When Al2As3In (Cc) is calculated with r²SCAN+rVV10, Reuss's bound at 300 K, the Reuss bulk modulus at 300 K by r2SCAN with dispersion forces is 70.0 GPa.
We ran r²SCAN+rVV10, Reuss's bound at 300 K on ordered Mg0.25Cd0.5Zn0.25Te (I-4) and found that its Reuss bulk modulus at 300 K by r2SCAN with dispersion forces is 42.6 GPa.
We ran r²SCAN+rVV10, Reuss's bound at 300 K on CaGeTe2 (Pm) and found that its Reuss bulk modulus at 300 K by r2SCAN with dispersion forces is 33.3 GPa.